DFT results

1. amorphous MoO3 slab with a surface OH density of 4.1 per nm², modeling the native oxide on molybdenum, reaction O-H* + Ru(EtCp)2 → O-Ru(EtCp)* + EtCpH (Ru(EtCp)2 = bis(ethylcyclopentadienyl)ruthenium) at a full inhibitor layer of (dimethylamino)trimethylsilane (bound by SiMe3(NMe2) + H* → SiC3H9* + C2H7N; 2.7 per nm²), less one molecule per cell,, cell footprint 1.46 nm², gas pressure set to 10 Pa: transition-state theory on optB88-vdW//r²SCAN+rVV10 (remark: not checked against measurements; one patch of a glass that a learned potential made; with estimated vibrations) Arrhenius activation energy of desorption of the gaseous product (250 °C) 1.47 eV, log10 of the rate constant of desorption of the gaseous product in s⁻¹ (250 °C) 4.5
2. hydroxylated monoclinic ZrO2(-111), with 4.5 bridging OH per nm², carrying the product of O-H* + Ru(dmpd)2 → O-Ru(dmpd)* + Hdmpd, reaction Ru(dmpd)* + H2 → RuH* + Hdmpd, 1.33 nm² cell: rev-vdW-DF2//r²SCAN+rVV10 (remark: not checked against measurements; includes a rearrangement of the surface; the precursor's own reaction is doubtful) activation barrier (from the adsorbed state) 0.84 eV
3. OH-terminated amorphous HfO2 (6.7 OH nm⁻²), reaction O-H* + HfCl4 → O-HfCl3* + HCl at a full inhibitor layer of butyl(dimethylamino)dimethylsilane (bound by SiMe2(nBu)(NMe2) + H* → SiC6H15* + C2H7N; 2.5 per nm²), cell footprint 1.19 nm², gas pressure set to 10 Pa: transition-state theory on r²SCAN+rVV10 (remark: not checked against measurements; from a constrained structure, not a true saddle; one patch of a glass that a learned potential made; the top may be a constrained point on the way into the layer; with estimated vibrations) log10 of the prefactor of the reaction from the adsorbed state in s⁻¹ (250 °C) 10.9, log10 of the rate constant of the reaction from the adsorbed state in s⁻¹ (250 °C) -2.0
4. a-Si3N4 slab terminated by NH2 (4.3 nm⁻²) and NH (4.3 nm⁻²), reaction N-H* + Ru(acac)2(CO)2 → N-Ru(acac)(CO)2* + Hacac (Ru(acac)2(CO)2 = bis(acetylacetonato)dicarbonylruthenium), 2.33 nm² supercell: optB88-vdW//r²SCAN+rVV10 (remark: r2SCAN+rVV10 missed its lab check on barriers; its edge-sharing tetrahedra may be unusually reactive; one patch of a glass that a learned potential made; the saddle may be that of another motion; the slab has a lower form) activation barrier (from the adsorbed state) 1.30 eV, transition-state energy (relative to the separated reactants) 0.09 eV
5. clean W(110) surface, reaction C4H11OSi* → CH3* + C3H8OSi* at a full inhibitor layer of methoxytrimethylsilane (bound by SiMe3(OMe) → SiC4H11O* + ½ H2; 2.7 per nm²), 1.48 nm² supercell: transition-state theory on optB88-vdW//r²SCAN+rVV10 (remark: r2SCAN+rVV10 missed its lab check on layers' densities and losses; other bonds change too; some of the layer's molecules broke further as it was packed; the products may lie far above their lowest places; with estimated vibrations) log10 of the net rate per site in s⁻¹, ignoring competing reactions (150 °C) 0.7, log10 of the net rate per site in s⁻¹, ignoring competing reactions (250 °C) 3.1, log10 of the net rate per site in s⁻¹, ignoring competing reactions (350 °C) 4.7, log10 of the net rate per site in s⁻¹, ignoring competing reactions (450 °C) 5.9
6. Ru(0001) (bare) versus a-Si3N4 with 4.3 F nm⁻² and 4.3 NH nm⁻², initial uptake of bis(cyclopentadienyl)ruthenium with no inhibitor, at 10 Pa precursor: transition-state theory on r²SCAN+rVV10 (no better than guessing on published processes) (remark: this method missed its lab check on sticking probabilities; first steps on ideal surfaces, not a film's selectivity; one patch of a glass that a learned potential made; the slab has a lower form; this approach missed its lab check on selectivity; uptake on Ru(0001) may be too high; uptake on fluorinated Si3N4 may be too high) log10 of the uptake rate on Ru(0001) over that on fluorinated Si3N4 (250 °C) 23.2, log10 of the uptake rate on Ru(0001) over that on fluorinated Si3N4 (350 °C) 19.3
7. wurtzite CoO(0001) with 5.7 bridging OH per nm² (a model of cobalt's native oxide), carrying the product of O-H* + RuCpEt(CO)2 → O-RuEt(CO)2* + CpH, reaction RuEt(CO)2* + H2 → RuH(CO)2* + C2H6, 1.40 nm² supercell: HSE06-D3(BJ)//r²SCAN+rVV10 (remark: not checked against measurements) reaction energy (from the separated reactants to the adsorbed products) -1.05 eV, reaction energy (from the separated reactants to the separated products) -0.74 eV, desorption energy of the gaseous product 0.31 eV
8. clean Cu(111) surface, reaction HfCl4 → HfCl3* + Cl* at a full inhibitor layer of 1,3-diisopropylimidazol-2-ylidene (bound by IiPr → IiPr*; 1.3 per nm²), less one molecule per cell,, cell footprint 1.48 nm², gas pressure set to 10 Pa: transition-state theory on rev-vdW-DF2//r²SCAN+rVV10 (remark: not checked against measurements; with estimated vibrations) Arrhenius activation energy of the reaction from the adsorbed state (250 °C) 0.23 eV, log10 of the rate constant of the reaction from the adsorbed state in s⁻¹ (250 °C) 10.9, log10 of the reverse rate constant in s⁻¹ (250 °C) 11.4, log10 of the forward rate per site in s⁻¹, ignoring the reverse reaction (250 °C) 4.1
9. amorphous Al2O3 with 7.2 OH per nm², carrying the product of O-H* + CoCp(CO)2 → O-Co(CO)2* + CpH, reaction Co(CO)2* + H2 → Co(CO)(H2)* + CO (with the co-reactant's H-H bond parted), 1.11 nm² cell: HSE06-D3(BJ)//r²SCAN+rVV10 (remark: not checked against measurements; one patch of a glass that a learned potential made; the slab has a lower form) reaction energy (from the separated reactants to the separated products) 1.36 eV
10. O-terminated TiN(111) (a complete O layer on the sites of the next N layer, H on a third of the O) carrying the product of O-H* + MoO2Br2 → O-MoO2Br* + HBr, reaction MoO2Br* + H2 → MoHOBr(OH)*, 0.93 nm² supercell: optB88-vdW//r²SCAN+rVV10 (remark: not checked against measurements; other bonds change too; the reference surface relaxed to a lower form) reaction energy (from the separated reactants to the adsorbed products) 0.28 eV
11. Si0.5Ge0.5(100)-(2×1):Cl (1 Cl per dimer atom), reaction SiH3Cl → SiH3* + Cl* (opening one of the surface's Si-Ge bonds), 1.22 nm² supercell: optB88-vdW//r²SCAN+rVV10 (remark: r2SCAN+rVV10 missed its lab check on barriers; a lower path may exist; one random arrangement of the alloy) activation barrier (from the adsorbed state) 2.23 eV, transition-state energy (relative to the separated reactants) 1.96 eV
12. hydroxylated α-cristobalite SiO2(101) (4.9 single silanols/nm²), tetrakis(ethylmethylamido)hafnium adsorbed, cell footprint 1.63 nm², gas pressure set to 10 Pa: transition-state theory on r²SCAN+rVV10 (remark: not checked against measurements) log10 of the equilibrium fractional coverage by the intact molecule, ignoring reactions (250 °C) -5.7
13. W native oxide, modeled as a-WO3 with 4.1 OH/nm², reaction O-H* + MoCl5 → O-MoCl4* + HCl at a full inhibitor layer of ethanol (bound by EtOH + OH* → C2H5O* + H2O; 3.4 per nm²), less one molecule per cell,, cell footprint 1.46 nm², gas pressure set to 10 Pa: transition-state theory on r²SCAN+rVV10 (remark: not checked against measurements; a lower path may exist; from a constrained structure, not a true saddle; one patch of a glass that a learned potential made; the products lie above the transition state; with estimated vibrations) log10 of the net rate per site in s⁻¹, ignoring competing reactions (250 °C) -4.2, log10 of the net rate per site in s⁻¹, ignoring competing reactions (400 °C) -2.7, log10 of the net rate per site in s⁻¹, ignoring competing reactions (550 °C) -1.9
14. clean Ru(0001) surface, tetrakis(dimethylamido)hafnium adsorbed on a full inhibitor layer of 1-hexene (bound by BuCHCH2 → C6H11* + ½ H2; 4.4 per nm²), less one molecule per cell,, 1.57 nm² supercell: transition-state theory on r²SCAN+rVV10 (remark: not checked against measurements; with estimated vibrations) Arrhenius activation energy of molecular desorption (250 °C) 0.95 eV, log10 of the prefactor of molecular desorption in s⁻¹ (250 °C) 19.1, log10 of the rate constant of molecular desorption in s⁻¹ (150 °C) 7.8, log10 of the rate constant of molecular desorption in s⁻¹ (250 °C) 10.0, log10 of the rate constant of molecular desorption in s⁻¹ (350 °C) 11.4
15. uncovered Ru(10-10) compared with a SiOCH surrogate, methylated amorphous SiO2 carrying 2.8 Si-bound CH3 and 1.4 OH per nm², initial uptake of bis(ethylcyclopentadienyl)ruthenium with no inhibitor, at 10 Pa precursor: transition-state theory on rev-vdW-DF2//r²SCAN+rVV10 (no better than guessing on published processes) (remark: this method missed its lab check on sticking probabilities; first steps on ideal surfaces, not a film's selectivity; one patch of a glass that a learned potential made; the limits are for a further step that takes 1 s or no time; the slab may have a lower form; this approach missed its lab check on selectivity; uptake on Ru(10-10) may be too high; uptake on SiOCH may be too high) lower limit of log10 of the uptake rate on Ru(10-10) over that on SiOCH (150 °C) 19.1, upper limit of log10 of the uptake rate on Ru(10-10) over that on SiOCH (150 °C) 22.0
16. hydroxylated rutile-type SnO2(110) with 4.7 μ1-OH and 4.7 μ2-OH per nm², tetrakis(dimethylamido)hafnium adsorbed, 1.29 nm² supercell: r²SCAN+rVV10 (remark: not checked against measurements; a lower, reacted state exists; an electron probably moves on adsorption; sensitive to the slab's thickness) molecular adsorption energy (negative if bound) -1.23 eV
17. Ge(100) (2×1) reconstructed surface with every dimer atom capped by one H, reaction Ru(tmm)(CO)3 → Ru(tmm)(CO)2* + CO (Ru(tmm)(CO)3 = tricarbonyl(trimethylenemethane)ruthenium), 1.28 nm² supercell: HSE06-D3(BJ)//r²SCAN+rVV10 (remark: not checked against measurements) reaction energy (from the separated reactants to the adsorbed products) 0.17 eV, reaction energy (from the separated reactants to the separated products) 0.30 eV, desorption energy of the gaseous product 0.13 eV
18. clean Mo(110) surface, reaction Si(OH)(OtBu)3 → Si(OtBu)3* + OH* (Si(OH)(OtBu)3 = tris(tert-butoxy)(hydroxy)silane) at a full inhibitor layer of (dimethylamino)trimethylsilane (bound by SiMe3(NMe2) → SiC5H14N* + ½ H2; 2.0 per nm²), less one molecule per cell,, cell footprint 1.54 nm², gas pressure set to 10 Pa: transition-state theory on optB88-vdW//r²SCAN+rVV10 (remark: not checked against measurements; from a constrained structure, not a true saddle; with estimated vibrations) Arrhenius activation energy of the reaction from the adsorbed state (250 °C) 1.16 eV, log10 of the rate constant of the reaction from the adsorbed state in s⁻¹ (250 °C) 1.9, log10 of the reverse rate constant in s⁻¹ (250 °C) 3.4, log10 of the forward rate per site in s⁻¹, ignoring the reverse reaction (250 °C) 0.2
19. clean C54-TiSi2(001) surface, reaction C4H10O3P* + H2 → BuPO3H2 + H* at a full inhibitor layer of butylphosphonic acid (bound by BuPO3H2 → PC4H10O3* + H*; 3.8 per nm²), cell footprint 1.57 nm², gas pressure set to 10 Pa: transition-state theory on rev-vdW-DF2//r²SCAN+rVV10 (remark: r2SCAN+rVV10 missed its lab check on layers' densities and losses; a higher saddle may lie on the way; may be too slow, as its settled product isn't used; the loss may only thin the layer; the slab has a lower form) log10 of the net rate per site in s⁻¹, ignoring competing reactions (150 °C) -31.8, log10 of the net rate per site in s⁻¹, ignoring competing reactions (250 °C) -23.7, log10 of the net rate per site in s⁻¹, ignoring competing reactions (350 °C) -18.2, log10 of the net rate per site in s⁻¹, ignoring competing reactions (450 °C) -14.2
20. Si(100)-(2×1), with one H on each dimer atom, carrying the product of Ru(chd)(CO)3 → Ru(chd)(CO)2* + CO, H2 adsorbed, 1.18 nm² supercell: rev-vdW-DF2//r²SCAN+rVV10 (remark: not checked against measurements) molecular adsorption energy (negative if bound) -0.06 eV
21. model ruthenium native oxide, disordered RuO2 on Ru(0001), OH density 3.8 per nm², reaction MoF6 → MoF5* + F*, 1.57 nm² supercell: r²SCAN+rVV10 (remark: this method missed its lab check on barriers; a structure isn't fully relaxed; an approximate top, which may be no true saddle; an unconfirmed saddle; its electronic state is in doubt; one patch of a glass that a learned potential made; the saddle may be that of another motion) transition-state energy (relative to the separated reactants) -1.05 eV
22. hydroxylated wurtzite ZnO(0001), with 5.6 bridging OH per nm², reaction [C6H5N]H* + Ru(EtCp)2 → [C6H5N]Ru(EtCp)* + EtCpH (Ru(EtCp)2 = bis(ethylcyclopentadienyl)ruthenium) at a full inhibitor layer of aniline (bound by aniline + OH* → C6H6N* + H2O; 4.9 per nm²), less one molecule per cell,, 1.44 nm² cell, gas at 10 Pa: transition-state theory on HSE06-D3(BJ)//r²SCAN+rVV10 (remark: not checked against measurements; from a constrained structure, not a true saddle; the final products' energy is unknown; the polar slab has an unscreened field; with estimated vibrations) log10 of the net rate per site in s⁻¹, ignoring competing reactions (150 °C) -76.1, log10 of the net rate per site in s⁻¹, ignoring competing reactions (250 °C) -61.7, log10 of the net rate per site in s⁻¹, ignoring competing reactions (350 °C) -51.9